First-principles data

compound & space group & case & functional & remark & result \\
\hline
monoclinic zirconium dioxide & - & substitutional Nb on the Zr site next to substitutional N on the O site, charge +1, spin 1/2, on the O site with 3 Zr at a mean 2.09 Å, about C1 symmetry, nucleus: O with 3 Zr at 2.06 to 2.15 Å, 2.82 Å from the atom with the most spin & r2SCAN on HSE06 geometries & this charge is never the stable one; in a test radical the isotropic part was over 25% off the all-electron value & isotropic ¹⁷O hyperfine coupling a -6.60 MHz; axial ¹⁷O hyperfine coupling b (A∥ = a + 2b) -4.40 MHz \\
monoclinic HfO2 & P21/c & N on O's site next to Sc on Hf's site, charge +1, spin 1/2, on the O site with 3 Hf at a mean 2.08 Å, about C1 symmetry, nucleus: O with 1 N at 1.39 Å, 2 Hf at 2.25 to 2.26 Å and 1 Sc at 2.26 Å, 1.39 Å from the atom with the most spin & r2SCAN on HSE06 geometries & in a test radical the isotropic part was over 25% off the all-electron value & isotropic ¹⁷O hyperfine coupling a -23.1 MHz; axial ¹⁷O hyperfine coupling b (A∥ = a + 2b) -20.4 MHz \\
α-Al2O3 & R-3c & interstitial Rh, charge +2, spin 1/2, about Ci symmetry, nucleus: O with 4 Al at 1.88 to 2.08 Å and 1 Rh at 2.16 Å, 2.16 Å from the atom with the most spin, mean of 2 alike & HSE06 hybrid DFT & - & isotropic ¹⁷O hyperfine coupling a -84.1 MHz; axial ¹⁷O hyperfine coupling b (A∥ = a + 2b) -21.0 MHz; quadrupole coupling eQVzz/h of ¹⁷O 1.92 MHz; field-gradient asymmetry η 0.15; net spin on the atom (in its Voronoi cell) 0.120 electrons; net s spin on the atom (in its PAW sphere) 0.010 electrons \\
ordered Hf$_{0.5}$Zr$_{0.5}$O$_{2}$ & Pc, no. 7 & substitutional Ga on the Hf site next to substitutional Al on the Hf site, polar orthorhombic phase, Hf and Zr in alternate (001) planes, charge -1, spin 1/2, about C1 symmetry, nucleus: O with 1 Al at 1.85 Å and 1 Zr at 2.22 Å, with the most spin & PBEsol on HSE06 geometries & this charge is never the stable one & isotropic ¹⁷O hyperfine coupling a -28.7 MHz; axial ¹⁷O hyperfine coupling b (A∥ = a + 2b) -92.2 MHz; quadrupole coupling eQVzz/h of ¹⁷O -9.30 MHz; net spin on the atom (in its Voronoi cell) 0.605 electrons \\
alpha-quartz silicon dioxide & - & substitutional Sn on the Si site next to substitutional Sn on the Si site, charge -1, spin 1/2, about C1 symmetry, nucleus: O with 1 Si at 1.60 Å and 1 Sn at 1.97 Å, 3.86 Å from the atom with the most spin & HSE06 hybrid DFT & a lower, rearranged state exists & isotropic ¹⁷O hyperfine coupling a -75.3 MHz; axial ¹⁷O hyperfine coupling b (A∥ = a + 2b) -14.6 MHz; quadrupole coupling eQVzz/h of ¹⁷O -4.84 MHz; field-gradient asymmetry η 0.70; net spin on the atom (in its Voronoi cell) 0.095 electrons; net s spin on the atom (in its PAW sphere) 0.009 electrons \\
rutile germania & P4$_{2}$/mnm, no. 136 & substitutional N on the O site next to substitutional F on the O site, charge +1, spin 1/2, about C2v symmetry, nucleus: O with 3 Ge at 1.88 to 1.91 Å, 3.18 Å from the atom with the most spin, mean of 2 alike & HSE06 hybrid DFT & - & isotropic ¹⁷O hyperfine coupling a 0.44 MHz; axial ¹⁷O hyperfine coupling b (A∥ = a + 2b) -0.73 MHz; quadrupole coupling eQVzz/h of ¹⁷O 7.92 MHz; field-gradient asymmetry η 0.10; net spin on the atom (in its Voronoi cell) 0.003 electrons; net p spin on the atom (in its PAW sphere) 0.002 electrons \\